## KTaO3 (Cmmm)
SevenNet-0+D3(BJ) (machine-learned potential) results
bulk modulus: 131 GPa
lab value: KTaO3 (cubic perovskite, Pm-3m): bulk modulus 235 GPa (adiabatic)

## rhombohedral In5N2As2Sb (R3m, rhombohedral)
PET-MAD-S 1.6 (machine-learned potential) results
bulk modulus: 67 GPa

## monoclinic Cu21AuIr2 (P2/m, monoclinic)
PET-OMat-S (machine-learned potential) results
bulk modulus: 152 GPa

## rhombohedral Li2SiSeO6 (R3, rhombohedral)
PBE0+SOC results
bulk modulus: 106 GPa

## tetragonal Mn3B (I-42m, tetragonal)
MACE-MPA-0 (machine-learned potential) results
bulk modulus: 224 GPa

## rhombohedral Lu6TeO12 (R-3, rhombohedral)
SevenNet-l3i5 (machine-learned potential) results
bulk modulus: 158 GPa

## cubic Pb2Ir (Fm-3m, cubic)
r2SCAN results
bulk modulus: 97 GPa

## rhombohedral AuBa2O2I (R-3m, rhombohedral)
PBEsol results
bulk modulus: 43 GPa

## PdGe (Cmcm)
PET-MAD-S 1.6 (machine-learned potential) results
bulk modulus: 117 GPa

## monoclinic LaMgSrBaTe4 (P2/m, monoclinic)
PBEsol results
bulk modulus: 43 GPa

## tetragonal MoMgO4 (I4_1/a, tetragonal)
PBEsol results
bulk modulus: 104 GPa

## rhombohedral GaLa2Te (R-3m, rhombohedral)
PBEsol results
bulk modulus: 55 GPa

## Ba2BiI (P4/mmm)
PBEsol results
bulk modulus: 26 GPa

## cubic SnPtY (F-43m, cubic)
HSE06 results
bulk modulus: 102 GPa

## tetragonal Pd2RuV (P4/mmm, tetragonal), keeping the VRuCo2 lattice
PET-OMat-S (machine-learned potential) results
bulk modulus: 519 GPa

## trigonal CoZnRbH6 (P312, trigonal)
LDA results
bulk modulus: 46 GPa

## triclinic PtCoFe10 (P-1, triclinic)
PET-OMat-S (machine-learned potential) results
bulk modulus: 157 GPa

## rhombohedral BiTlNaCs (R3m, rhombohedral)
MACE-MPA-0 (machine-learned potential) results
bulk modulus: 11 GPa

## tetragonal Al3Pd4La2Si (P-4m2, tetragonal)
PBEsol results
bulk modulus: 112 GPa

## tetragonal Pd3MnHf4 (P4/mmm, tetragonal)
PBEsol results
bulk modulus: 169 GPa

## GaIn3P2Sb2 (Amm2)
PET-OMAD-S (machine-learned potential) results
bulk modulus: 53 GPa

## tetragonal MgSc2CSn (P4/mmm, tetragonal)
r2SCAN results
bulk modulus: 98 GPa

## TiMnO4 (P21/c)
SevenNet-0 (machine-learned potential) results
bulk modulus: 166 GPa

## MgAsF5 (Immm)
PET-MAD-S 1.6 (machine-learned potential) results
remark: doubtful: the cell is unstable against strain in DFT
bulk modulus: 69 GPa